Calculated properties

Calculations on SrCaFe₂O₅ (space group C2) with r2SCAN+U yield a magnetic moment of 0.00 μB/atom.
With r²SCAN, we obtain for Ag₃NSeO₃ (space group R3c) a magnetic moment of 0.00 μB/atom.
With r2SCAN+rVV10, we obtain for In2SiSe4 (space group I222) a magnetic moment of 0.00 μB/atom.
Calculations on BaHgS₂ (space group Pmc2₁) with r²SCAN yield a magnetic moment of 0.00 μB/atom.
Calculations on Tl₂PS₃ (space group P-1) with r2SCAN+rVV10 yield a magnetic moment of 0.00 μB/atom.
Calculations on PHCl₂ (space group P-1) with r2SCAN+D4 yield a magnetic moment of 0.00 μB/atom.
Calculations on cubic perovskite CsEuF₃ with r²SCAN (remark: the magnetic order is undecided) yield a magnetic moment of 1.40 μB/atom.
With r²SCAN, we obtain for LaPd₂Ge₂ (space group I4/mmm) a magnetic moment of 0.00 μB/atom.
With r2SCAN+rVV10, we obtain for V₄TeS₈Br₄ (space group Pmmn) a magnetic moment of 0.00 μB/atom.
With r²SCAN, we obtain for La3Ag4Si4 (space group Immm) a magnetic moment of 0.00 μB/atom.
With r2SCAN+rVV10, we obtain for PaCBr (space group Pmmn) a magnetic moment of 0.00 μB/atom.
With r²SCAN, we obtain for WPN₃ (space group P31m) (remark: the magnetic order is undecided) a magnetic moment of 0.11 μB/atom.